Simulation summary

Within EAM (force field), Ti₂CoCu in P4/mmm, #123 is found to have a C44 of 86.21 GPa, a Poisson's ratio from the Hill-averaged bulk and shear moduli of 0.378, a polycrystalline longitudinal sound velocity of 5.134 km s⁻¹, a speed of sound (shear waves, polycrystal) of 2.273 km s⁻¹ and a Θ_D (elastic) of 313.7 K.
Lu₂ScAlO₆ in R3̄, #148 was studied in SevenNet-l3i5 (machine-learned potential), where its C44 equals 59.30 GPa, its Poisson's ratio from the Hill-averaged bulk and shear moduli equals 0.262, its polycrystalline longitudinal sound velocity equals 5.733 km s⁻¹, its speed of sound (shear waves, polycrystal) equals 3.254 km s⁻¹ and its Θ_D (elastic) equals 477.1 K.
Within MACE-MPA-0+D3(BJ) (machine-learned potential), Bi2TeSe in P3m1 is found to have a C44 of 26.61 GPa.
ZrSiO in P4/nmm was studied in MACE-MPA-0 (machine-learned potential), where its C44 equals 107.7 GPa, its Poisson's ratio from the Hill-averaged bulk and shear moduli equals 0.277, its polycrystalline longitudinal sound velocity equals 8.014 km s⁻¹, its speed of sound (shear waves, polycrystal) equals 4.454 km s⁻¹ and its Θ_D (elastic) equals 622.5 K.